Calculated properties

Calculations on triclinic Dy2B4O9 (P-1) with DFT-r2SCAN yield a D_calc of 6.21 g/cm3 and a decomposition energy (negative if stable) of 17 meV/atom.
With DFT-r2SCAN, we obtain for C15 ZrW2 a D_calc of 13.71 g/cm3, a decomposition energy (negative if stable) of -140 meV/atom and a density of states at the Fermi level of 0.39 per eV per atom. As measured, it has a density of 14.31 g/cm³ (Cu2Mg type).
With r2SCAN+rVV10, we obtain for orthorhombic Sc2Se2S (Fddd) a D_calc of 4.07 g/cm3, a decomposition energy (negative if stable) of 4 meV/atom and a cohesive energy (E_coh) of 5.43 eV/atom.
Calculations on Ga8Zr32BN24 (P-6m2) (no spin) with DFT-r2SCAN yield a D_calc of 6.99 g/cm3, a cohesive energy (E_coh) of 6.57 eV/atom and a density of states at the Fermi level of 0.238 per eV per atom.
With DFT-r2SCAN, we obtain for orthorhombic ZrSnO4 (Cmmm) a D_calc of 6.06 g/cm3, a decomposition energy (negative if stable) of 41 meV/atom and a cohesive energy (E_coh) of 6.15 eV/atom.
With DFT-PBEsol, we obtain for Heusler ScAu2In a D_calc of 12.31 g/cm3, a decomposition energy (negative if stable) of 2 meV/atom and a density of states at the Fermi level of 0.44 per eV per atom.
Calculations on monoclinic Au3F8 (P21/c) with r2SCAN+D4 yield a D_calc of 7.78 g/cm3 and a decomposition energy (negative if stable) of -16 meV/atom.
Calculations on LuCrB4 (Cmmm) (no spin) with r2SCAN+rVV10 yield a D_calc of 8.09 g/cm3, a cohesive energy (E_coh) of 6.30 eV/atom and a density of states at the Fermi level of 0.06 per eV per atom.
With DFT-r2SCAN, we obtain for Y4CoCu3 (Pm) a D_calc of 5.93 g/cm3, a decomposition energy (negative if stable) of 25 meV/atom, a cohesive energy (E_coh) of 4.30 eV/atom and a density of states at the Fermi level of 0.69 per eV per atom.
With DFT-r2SCAN, we obtain for NiAs-type iron monoantimonide a D_calc of 7.99 g/cm3, a decomposition energy (negative if stable) of 90 meV/atom, a cohesive energy (E_coh) of 3.52 eV/atom and a density of states at the Fermi level of 0.51 per eV per atom. Measurements on FeSb (P63/mmc) find a density of 8.05 g/cm³ (hexagonal, X-ray diffraction).
Calculations on rhombohedral In6Sn7 (R-3m) with r2SCAN+rVV10 yield a D_calc of 6.91 g/cm3, a decomposition energy (negative if stable) of 146 meV/atom, a cohesive energy (E_coh) of 2.94 eV/atom and a density of states at the Fermi level of 0.43 per eV per atom.
With r2SCAN+rVV10, we obtain for orthorhombic Sb(BF4)F4 (Cmcm) a D_calc of 3.69 g/cm3, a decomposition energy (negative if stable) of 37 meV/atom and a cohesive energy (E_coh) of 4.25 eV/atom.
Calculations on β-Mg17Al12 with DFT-r2SCAN yield a D_calc of 2.15 g/cm3, a decomposition energy (negative if stable) of 2 meV/atom, a cohesive energy (E_coh) of 2.51 eV/atom and a density of states at the Fermi level of 0.34 per eV per atom.
Calculations on tetragonal V2Pd3 (I4/mmm) with DFT-r2SCAN yield a D_calc of 9.60 g/cm3, a decomposition energy (negative if stable) of 35 meV/atom, a cohesive energy (E_coh) of 4.58 eV/atom and a density of states at the Fermi level of 1.05 per eV per atom.
With DFT-r2SCAN, we obtain for CF-type calcium monoaluminate a D_calc of 4.00 g/cm3, a decomposition energy (negative if stable) of 32 meV/atom and a cohesive energy (E_coh) of 6.24 eV/atom. When CaAl2O4 (P21/c) is measured, the density is 2.98 g/cm³.
With DFT-r2SCAN, we obtain for tetragonal Y4AgS2 (I4/mmm) a D_calc of 5.13 g/cm3, a decomposition energy (negative if stable) of 66 meV/atom, a cohesive energy (E_coh) of 4.96 eV/atom and a density of states at the Fermi level of 0.57 per eV per atom.